Computed values

formula  system  method  remark  rise of the departing fragment at 131.63 fs [angstrom]  rise of the departing fragment at 159.53 fs [angstrom]  rise of the departing fragment at 192.32 fs [angstrom]  rise of the departing fragment at 231.48 fs [angstrom]  rise of the departing fragment at 271.25 fs [angstrom]  rise of the departing fragment at 310.25 fs [angstrom]
reconstructed clean monoclinic HfO₂(001) in which each replaced O then gave way to 2 F, at 11.4 per nm²  recoil ejection of HfF from the surface, kick along the outward normal to the group HfF as a whole with ligands that it shared with its neighbours, which has 2 Hf-O, 4 Hf-F and 1 F-Hf bonds to the surface and whose Hf lies 1.22 Å below the highest atom, 1.06 nm² cell at 0 K, one trajectory after a recoil of 20.23 eV, the departing fragment being the kicked atoms with any ligands that hung on them, less any that have broken away  r2SCAN molecular dynamics  may be off, as the trajectory didn't conserve energy well  3.55  4.03  4.51  5.01  5.51  6.00